Computed values

Crystal & Space group & Case & Theory & Remark & Result \\
\hline
monoclinic K2NaInBr4 & P2/m, No. 10 & Na-site Pb (PbNa), 1 in 4 & r²SCAN & - & M_tot per cell 1 Bohr magnetons; largest local spin magnetic moment μ_spin 0.407 Bohr magnetons \\
monoclinic Ti2Si3Nb2C7 & Cm, No. 8 & Nb-site W (WNb) (site 2 of 2), 1 in 6 & GGA-PBEsol & - & energy of substitution 0.77 eV \\
La2AuAl7 & P4mm & neutral La vacancy (next to 16 Al), 40-atom cell, from the pure elements & MS-PBEl & doubtful: it includes the strain energy of another functional's geometry & E_form 3.60 eV \\
Rb3BAs2 & C2/c & (110) surface, 13.0 Å film & GGA-PBEsol & - & γ_surf 0.21 J/m^2 \\
Ti2Nb3Ru5 & C2/m & (100) surface, 19.4 Å film & GGA-PBEsol & - & computed electronic band gap 0.00 eV \\
rhombohedral ordered Al0.75Ga0.25Sb0.75As0.25 & R3m, No. 160 & - & r²SCAN & - & mass per unit volume 4.434 g/cm3; mean NN distance 2.565 angstrom; length of lattice vector a 8.554 angstrom; length of lattice vector c 10.48 angstrom; average distance d_avg from Sb to the 4 nearest atoms 2.655 angstrom; average distance d_avg from As to the 4 nearest atoms 2.518 angstrom \\
Hf4ZrTiN2 & C2/m & - & GGA-PBEsol & - & cell volume per atom 16.5 Å^3/atom \\
monoclinic Hf5CN4(110) surface & C2/m, No. 12 & 6.0 Å film & r²SCAN & - & computed electronic band gap 0.00 eV \\